First-principles data

Q: What does r2SCAN+rVV10 give for HF-dosed β-Si3N4(0001) with 6.0 nm⁻² NH2 and 6.0 nm⁻² NH, at HF coverage 1.3 nm⁻² (A = 1.50 nm² per surface cell) (remark: from a provisional projection)?
A: The mean F-Si ICOHP (added F bonded to 1 Si) is -8.49 eV and the mean F-Si bond order ICOBI (added F bonded to 1 Si) is 0.61.

Q: What does r2SCAN+rVV10 give for initially bare α-quartz SiO2(0001), closed by siloxane bridges, after replacing 2.8 O per nm² by 2 F each (1.44 nm² cell) (remark: a rebuilt layer, which a real surface needn't reach; from a provisional projection)?
A: The mean F-Si ICOHP (added F bonded to 1 Si) is -9.19 eV and the mean F-Si bond order ICOBI (added F bonded to 1 Si) is 0.68.

Task: estimate the r2SCAN+rVV10 result for HF adsorbed on clean Si(100)-p(2×2) with tilted dimers, 5.1 molecules nm⁻² (A = 1.18 nm² per surface cell) (remark: a rebuilt layer, which a real surface needn't reach; from a provisional projection).
Answer: mean F-Si ICOHP (added F bonded to 1 Si) -8.31 eV and mean F-Si bond order ICOBI (added F bonded to 1 Si) 0.67